First-principles data

1. ScAsTe (space group Pnma), temperature: 300, doping: 20: DFT-r2SCAN complexity factor with 10²⁰ electrons per cm³ at 300 K 2.3, ratio of the best axis's peak power factor with electrons at 300 K to the worst axis's at that doping 1.3, complexity factor with 10²⁰ holes per cm³ at 300 K 4.1, ratio of the best axis's peak power factor with holes at 300 K to the worst axis's at that doping 2.5, two-signed Seebeck coefficient at 300 K 102 μV/K